Calculations on the initial uptake of tricarbonyl(trimethylenemethane)ruthenium after the inhibitor pyridine (100 Pa; a layer with a one-molecule gap in each cell wherever it stays) on TiN(100) (bare) versus OH-terminated a-SiO2 at 4.1 per nm² (precursor at 10 Pa) with transition-state theory on optB88-vdW//r2SCAN+rVV10 (no better than guessing on published processes) (remark: r2SCAN+rVV10 missed its lab check on sticking probabilities; first steps on ideal surfaces, not a film's selectivity; one patch of a glass that a learned potential made; the limits are for a further step that takes 1 s or no time; the reference surface relaxed to a lower form; the slab has a lower form; this approach missed its lab check on selectivity; uptake on TiN(100) may be too low) yield a lower limit of log10 of the uptake rate on TiN(100) over that on SiO2 (250 °C) of -14.7, a lower limit of log10 of the uptake rate on TiN(100) over that on SiO2 (350 °C) of -14.2, a upper limit of log10 of the uptake rate on TiN(100) over that on SiO2 (250 °C) of -11.3 and a upper limit of log10 of the uptake rate on TiN(100) over that on SiO2 (350 °C) of -7.6.